Calculated properties

anatase TiO₂ (I4₁/amd), Co(Ti) defect, charge +1, spin 1, about Cs symmetry, nucleus: Co with 6 O at 1.77 to 1.94 Å, part of the defect and with the most spin / HSE06 (remark: transition-metal guests' couplings missed their lab check; a lower, rearranged state exists; the orbital term is left out, and may be large) / smallest-magnitude principal value of the ⁵⁹Co hyperfine tensor 15.1 MHz / principal component of A(⁵⁹Co) with intermediate magnitude -18.0 MHz / principal value of A(⁵⁹Co) with the largest absolute value -250 MHz / core contribution to the ⁵⁹Co Fermi-contact hyperfine constant -121 MHz